- potassium hexabromotellurate(IV) (I4/m, #87): r2SCAN meta-GGA heat of formation -1.28 eV/atom
- Cu4 Lu1 Y1 Zr6 (I4mm, #107): DFT (PBEsol) C33 140.9 GPa, C44 58.21 GPa, VRH Poisson's ratio 0.308, longitudinal acoustic velocity (polycrystalline average) 4.575 km s⁻¹, speed of sound (shear waves, polycrystal) 2.408 km s⁻¹, Debye characteristic temperature from elastic data 297.9 K
- La1 Pd1 Zn1 (Pnma, #62): r2SCAN meta-GGA DOS near E_F (about ±0.4 eV) 0.631 states/eV per atom
- As4Te3 (R-3m): r2SCAN+D3(BJ) V/N 25.5 Å3/atom